Computed values

Formula; Space group; Case; Functional; Remark; Work function Φ [eV]; experiment
YScAsTe(11-20) surface; No. 160; film thickness 4.0 Å; GGA-PBEsol; -; 3.85; -
Ba2Zn(110) surface; No. 139; film thickness 8.6 Å; LDA; -; 1.22; -
BaAgGa3(100) surface; No. 107; film thickness 6.7 Å; GGA-PBEsol; -; 3.33; -
Co6GaAl5(010) surface; No. 65; film thickness 18.0 Å; HSE; -; 4.78; -
BaIrIn2; R3m; (11-20) surface, 7.0 Å film; GGA-PBEsol; -; 2.75; -
SrPd2Al(010) surface; No. 59; film thickness 6.9 Å; mBEEF; -; 3.56; -
Ba4SrAu(010) surface; No. 11; film thickness 16.7 Å; HISS; -; 2.27; -
Zn4Al3(0001) surface; No. 176; film thickness 9.2 Å; HSE; -; 3.85; -
CaScAu4(110) surface; No. 123; film thickness 10.1 Å; WC; -; 3.55; -
ScZrIrAg(110) surface; No. 216; film thickness 7.0 Å; r2SCAN+SOC; -; 3.87; -
ZrMnPt2; -; (100) surface slab, slab thickness of about 8 Å; GGA-PBEsol; -; 4.35; -
BaLaAu4; -; (11-20) surface slab, ~7 Å thick, indexed on the ordered crystal's axes, outermost Au replaced by Cu; HSE; -; 3.01; -
ordered Zr0.6Ti0.4N(010) surface; No. 71; film thickness 4.4 Å; GGA-PBEsol; -; 2.73; -
Mg3In2Ga(010) surface; No. 65; film thickness 6.8 Å; r²SCAN; doubtful; 3.92; -
NiAs-type cobalt(II) sulfide(10-10) surface; No. 194; film thickness 11.4 Å; HISS; -; 5.29; CoS (P63/mmc): work function = 4.21 eV (powder, UPS)
Ir3Cu2(10-11) surface; No. 166; film thickness 9.2 Å; BEEF-vdW; -; 5.26; -